the reaction CH3C(CH)C(CH2)(CH3)O* → CH3C(C)C(CH2)(CH3)O* + H* on Ru(0001)
functional: harmonic transition-state theory on optB88-vdW//rev-vdW-DF2
remark: the same calculation in rev-vdW-DF2 missed its lab check on barriers
log10 of the forward rate constant in s⁻¹ at 200 °C: 12.8
log10 of the forward rate constant in s⁻¹ at 300 °C: 12.9
log10 of the forward rate constant in s⁻¹ at 400 °C: 13.0
common logarithm of the rate constant of the back reaction in s⁻¹ per site, at 300 °C and unit coverages: 7.5

removal of the CH3C(CH2)(CH3)N ligand from adsorbed Mo(CH3C(CH2)(CH3)N) on Mo(110) to form Mo* + CH3C(CH2)(CH3)N*
functional: harmonic transition-state theory on optB88-vdW//rev-vdW-DF2
remark: the same calculation in rev-vdW-DF2 missed its lab check on barriers; an earlier saddle may be higher
log10 of the forward rate constant in s⁻¹ at 200 °C: 10.0
log10 of the forward rate constant in s⁻¹ at 300 °C: 10.4
log10 of the forward rate constant in s⁻¹ at 400 °C: 10.8
common logarithm of the rate constant of the back reaction in s⁻¹ per site, at 300 °C and unit coverages: 8.5

reaction NbCp(CO)4* → NbCp(CO)3* + CO* on Si-terminated NbSi2(10-12)
functional: harmonic transition-state theory on RPBE//rev-vdW-DF2
remark: the reactant is unbound in this method, so this means little
log10 of the forward rate constant in s⁻¹ at 200 °C: 9.6
log10 of the forward rate constant in s⁻¹ at 300 °C: 10.2
log10 of the forward rate constant in s⁻¹ at 400 °C: 10.7

reaction cyclo[CH(SiI3)CHCHCHCH]* → cyclo[CH(SiI2)CHCHCHCH]* + I* on Si-terminated hexagonal MoSi2(10-11)
functional: harmonic transition-state theory on RPBE//rev-vdW-DF2
log10 of the forward rate constant in s⁻¹ at 200 °C: 5.6
log10 of the forward rate constant in s⁻¹ at 300 °C: 6.8
log10 of the forward rate constant in s⁻¹ at 400 °C: 7.7
common logarithm of the reaction probability per molecule striking the surface from the gas at 300 °C: -12.6

the reaction SiCl2* → SiCl* + Cl* on Ni/Si-terminated NiSi(111) precovered with 3.5 Cl per nm², 1.16 nm² cell
functional: harmonic transition-state theory on RPBE//rev-vdW-DF2
remark: the saddle has no imaginary mode on a rigid slab; the surface itself rearranges; the layer rearranges into a higher form than its reference, and a lower one may exist
log10 of the forward rate constant in s⁻¹ at 200 °C: 7.4
log10 of the forward rate constant in s⁻¹ at 300 °C: 8.3
log10 of the forward rate constant in s⁻¹ at 400 °C: 8.9
common logarithm of the rate constant of the back reaction in s⁻¹ per site, at 300 °C and unit coverages: 3.1

the reaction Ti(N(CH3)2)2Cl2* + Al(CH3)2* → Ti(N(CH3)2)2Cl* + Al(CH3)2Cl* on Al-terminated Al3Ti(110)
functional: harmonic transition-state theory on rev-vdW-DF2
remark: this method missed its lab check on barriers; further bonds break past the saddle
log₁₀(k_1/s⁻¹), forward step, per site with θ = 1 for each adsorbed reactant, T = 200 °C: 5.6
log₁₀(k_1/s⁻¹), forward step, per site with θ = 1 for each adsorbed reactant, T = 300 °C: 6.8
log₁₀(k_1/s⁻¹), forward step, per site with θ = 1 for each adsorbed reactant, T = 400 °C: 7.6

reaction Rh(cod)(Cp)* → Rh(cyclo[CH2CH2CHCHCH2CHCHCH])(Cp)* + H* on Rh(111) precovered with 10.2 H per nm², 1.57 nm² cell, cod: 1,5-cyclooctadiene
functional: harmonic transition-state theory on rev-vdW-DF2
remark: this method missed its lab check on clean surfaces' barriers; may be too fast, as any rise to the separated fragments isn't counted
log10 of the forward rate constant in s⁻¹ at 200 °C: 6.3
log10 of the forward rate constant in s⁻¹ at 300 °C: 7.6
log10 of the forward rate constant in s⁻¹ at 400 °C: 8.5

elementary step SiHCl* → SiCl* + H* on the Si-terminated (210) surface of TiSi (cell with b < c < a)
functional: harmonic transition-state theory on RPBE//rev-vdW-DF2
log10 of the forward rate constant in s⁻¹ at 200 °C: 8.0
log10 of the forward rate constant in s⁻¹ at 300 °C: 9.0
log10 of the forward rate constant in s⁻¹ at 400 °C: 9.7
common logarithm of the rate constant of the back reaction in s⁻¹ per site, at 300 °C and unit coverages: 11.4

CH3CH2CH3* → CH3CH2CH2* + H* on the Si/Ti-terminated C54-TiSi2(131) surface (lattice parameters a < b < c)
functional: harmonic transition-state theory on RPBE//rev-vdW-DF2
remark: the barrier may be too low, as DFT didn't follow the whole path
log10 of the forward rate constant in s⁻¹ at 200 °C: 1.6
log10 of the forward rate constant in s⁻¹ at 300 °C: 3.4
log10 of the forward rate constant in s⁻¹ at 400 °C: 4.6
common logarithm of the rate constant of the back reaction in s⁻¹ per site, at 300 °C and unit coverages: 8.6
common logarithm of the reaction probability per molecule striking the surface from the gas at 300 °C: -12.5

reaction Ta(N(CH3)2)2(NH2)* → Ta(N(CH3)2)2* + NH2* on N-terminated ε-TaN(10-11)
functional: harmonic transition-state theory on RPBE//rev-vdW-DF2
log10 of the forward rate constant in s⁻¹ at 200 °C: 6.2
log10 of the forward rate constant in s⁻¹ at 300 °C: 7.4
log10 of the forward rate constant in s⁻¹ at 400 °C: 8.3
common logarithm of the rate constant of the back reaction in s⁻¹ per site, at 300 °C and unit coverages: 3.0

the reaction HI* → H* + I* on Al/Co-terminated CoAl(110)
functional: harmonic transition-state theory on r2SCAN+rVV10//rev-vdW-DF2
remark: the same calculation in rev-vdW-DF2 missed its lab check on barriers; the saddle is mainly another motion than the bond's breaking; the slab's lower magnetic state isn't used
log10 of the forward rate constant in s⁻¹ at 200 °C: 12.2
log10 of the forward rate constant in s⁻¹ at 300 °C: 12.2
log10 of the forward rate constant in s⁻¹ at 400 °C: 12.3
common logarithm of the rate constant of the back reaction in s⁻¹ per site, at 300 °C and unit coverages: -9.0
common logarithm of the reaction probability per molecule striking the surface from the gas at 300 °C: 0.0

elementary step CCN* → CN* + C* on the Ru/Si-terminated (110) surface of RuSi in the CsCl structure
functional: harmonic transition-state theory on optB88-vdW//rev-vdW-DF2
remark: the same calculation in rev-vdW-DF2 missed its lab check on barriers
log10 of the forward rate constant in s⁻¹ at 200 °C: -1.2
log10 of the forward rate constant in s⁻¹ at 300 °C: 1.2
log10 of the forward rate constant in s⁻¹ at 400 °C: 2.9
common logarithm of the rate constant of the back reaction in s⁻¹ per site, at 300 °C and unit coverages: 3.8

the reaction SiC* → C* + Si* on Ni-terminated δ-Ni2Si(100) (axes b < a < c)
functional: harmonic transition-state theory on RPBE//rev-vdW-DF2
remark: the surface itself rearranges
log10 of the forward rate constant in s⁻¹ at 200 °C: 9.1
log10 of the forward rate constant in s⁻¹ at 300 °C: 9.8
log10 of the forward rate constant in s⁻¹ at 400 °C: 10.2
common logarithm of the rate constant of the back reaction in s⁻¹ per site, at 300 °C and unit coverages: 8.6

*SiH3SiHSiH3 decomposition to *SiH3SiH + *SiH3 over the Si-terminated (021) facet of ZrSi2 (lattice constants c < a < b)
functional: harmonic transition-state theory on r2SCAN+rVV10//rev-vdW-DF2
remark: the same calculation in rev-vdW-DF2 missed its lab check on barriers; an earlier saddle may be higher
log10 of the forward rate constant in s⁻¹ at 200 °C: 8.6
log10 of the forward rate constant in s⁻¹ at 300 °C: 9.3
log10 of the forward rate constant in s⁻¹ at 400 °C: 9.8

the reaction NH2* + NH* → NH3* + N* on Hf/N-terminated HfN(100)
functional: harmonic transition-state theory on rev-vdW-DF2
remark: this method missed its lab check on barriers; the program warned about an electronic state
log₁₀(k_1/s⁻¹), forward step, per site with θ = 1 for each adsorbed reactant, T = 200 °C: -1.7
log₁₀(k_1/s⁻¹), forward step, per site with θ = 1 for each adsorbed reactant, T = 300 °C: 1.1
log₁₀(k_1/s⁻¹), forward step, per site with θ = 1 for each adsorbed reactant, T = 400 °C: 3.0

CHCHCHCCHO* + O* → CHCHCHCCO* + OH* step on the (111) surface of Cu
functional: harmonic transition-state theory on optB88-vdW//rev-vdW-DF2
remark: the same calculation in rev-vdW-DF2 missed its lab check on barriers
log₁₀(k_1/s⁻¹), forward step, per site with θ = 1 for each adsorbed reactant, T = 200 °C: -0.1
log₁₀(k_1/s⁻¹), forward step, per site with θ = 1 for each adsorbed reactant, T = 300 °C: 2.3
log₁₀(k_1/s⁻¹), forward step, per site with θ = 1 for each adsorbed reactant, T = 400 °C: 4.0
common logarithm of the rate constant of the back reaction in s⁻¹ per site, at 300 °C and unit coverages: 0.8

elementary step SiFN(CH3)2* + * → N(CH3)2* + SiF* on tetragonal WSi2(112) with Si termination
functional: harmonic transition-state theory on rev-vdW-DF2
remark: this method missed its lab check on barriers; the surface itself rearranges
log10 of the forward rate constant in s⁻¹ at 200 °C: 12.3
log10 of the forward rate constant in s⁻¹ at 300 °C: 12.5
log10 of the forward rate constant in s⁻¹ at 400 °C: 12.6
common logarithm of the rate constant of the back reaction in s⁻¹ per site, at 300 °C and unit coverages: 10.9

formation of Al(N(CH3)2)F* and F* from Al(N(CH3)2)F2* on the Al-terminated (110) facet of γ-phase TiAl
functional: harmonic transition-state theory on optB88-vdW//rev-vdW-DF2
remark: the same calculation in rev-vdW-DF2 missed its lab check on barriers
log10 of the forward rate constant in s⁻¹ at 200 °C: 6.2
log10 of the forward rate constant in s⁻¹ at 300 °C: 7.4
log10 of the forward rate constant in s⁻¹ at 400 °C: 8.3
common logarithm of the rate constant of the back reaction in s⁻¹ per site, at 300 °C and unit coverages: 11.4
common logarithm of the reaction probability per molecule striking the surface from the gas at 300 °C: 0.0

ligand dissociation step Al(CH3CH(CH2)CH3)F_ads → AlF_ads + CH3CH(CH2)CH3_ads on the Al-terminated RuAl(100) slab
functional: harmonic transition-state theory on optB88-vdW//rev-vdW-DF2
remark: the same calculation in rev-vdW-DF2 missed its lab check on barriers
log10 of the forward rate constant in s⁻¹ at 200 °C: 4.7
log10 of the forward rate constant in s⁻¹ at 300 °C: 6.1
log10 of the forward rate constant in s⁻¹ at 400 °C: 7.1
common logarithm of the rate constant of the back reaction in s⁻¹ per site, at 300 °C and unit coverages: 8.0

the reaction HCHO* → HCO* + H* on N/Ti-terminated TiN(100)
functional: harmonic transition-state theory on RPBE//rev-vdW-DF2
log10 of the forward rate constant in s⁻¹ at 200 °C: -0.3
log10 of the forward rate constant in s⁻¹ at 300 °C: 2.1
log10 of the forward rate constant in s⁻¹ at 400 °C: 3.7
common logarithm of the rate constant of the back reaction in s⁻¹ per site, at 300 °C and unit coverages: 11.2
common logarithm of the reaction probability per molecule striking the surface from the gas at 300 °C: -9.5

dissociation of adsorbed SiHI into adsorbed SiI and H on the Co/Si-terminated CoSi(100) surface
functional: harmonic transition-state theory on r2SCAN+rVV10//rev-vdW-DF2
remark: the same calculation in rev-vdW-DF2 missed its lab check on barriers; a bond is so stretched that an adsorbate may be little more than its pieces; the slab's lower magnetic state isn't used
log10 of the forward rate constant in s⁻¹ at 200 °C: 11.4
log10 of the forward rate constant in s⁻¹ at 300 °C: 11.7
log10 of the forward rate constant in s⁻¹ at 400 °C: 11.9

Langmuir–Hinshelwood step cyclo[C(CHCH3)CHCHCHCH](a) + O(a) → cyclo[C(CHCH2)CHCHCHCH](a) + OH(a) over Ir(111)
functional: harmonic transition-state theory on rev-vdW-DF2
remark: this method missed its lab check on barriers; a lower path, on which other bonds change too, may exist
log₁₀(k_1/s⁻¹), forward step, per site with θ = 1 for each adsorbed reactant, T = 200 °C: -2.3
log₁₀(k_1/s⁻¹), forward step, per site with θ = 1 for each adsorbed reactant, T = 300 °C: 0.5
log₁₀(k_1/s⁻¹), forward step, per site with θ = 1 for each adsorbed reactant, T = 400 °C: 2.4
common logarithm of the rate constant of the back reaction in s⁻¹ per site, at 300 °C and unit coverages: 1.9

reaction Ir(acac)3* + H* → Ir(acac)2* + Hacac* on Si-terminated IrSi(011) (axes b < a < c), Hacac: acetylacetone (enol), acac: acetylacetonate
functional: harmonic transition-state theory on rev-vdW-DF2
remark: this method missed its lab check on barriers; only an estimate, as no saddle converged
log₁₀(k_1/s⁻¹), forward step, per site with θ = 1 for each adsorbed reactant, T = 200 °C: -6.0
log₁₀(k_1/s⁻¹), forward step, per site with θ = 1 for each adsorbed reactant, T = 300 °C: -2.6
log₁₀(k_1/s⁻¹), forward step, per site with θ = 1 for each adsorbed reactant, T = 400 °C: -0.1
common logarithm of the rate constant of the back reaction in s⁻¹ per site, at 300 °C and unit coverages: -28.5

dissociation of adsorbed HCO into CO* and H* on Si-terminated TaSi2(10-12)
functional: harmonic transition-state theory on optB88-vdW//rev-vdW-DF2
remark: the same calculation in rev-vdW-DF2 missed its lab check on barriers; the surface itself rearranges
log10 of the forward rate constant in s⁻¹ at 200 °C: 5.6
log10 of the forward rate constant in s⁻¹ at 300 °C: 7.0
log10 of the forward rate constant in s⁻¹ at 400 °C: 8.0
common logarithm of the rate constant of the back reaction in s⁻¹ per site, at 300 °C and unit coverages: 3.7